Calculated properties

LaV3SiBi (space group Pmmn) was studied in r2SCAN, where its V/N equals 20.8 Å³/atom.
Within r2SCAN, Ti4B2N (space group Pmn21) is found to have a modulus of rigidity (G) of 166 GPa and an E-modulus of 394 GPa.
Within r²SCAN+U, Fe₂AlVO₆ (space group Pna2₁, #33) is found to have a bulk elastic modulus of 194 GPa.
FeRuO₄ (space group I4₁md, #109) (transition: Néel) was studied in HSE06 fit to orders, Monte Carlo, where its T_N (HSE06, fit to magnetic configurations) equals 479 K.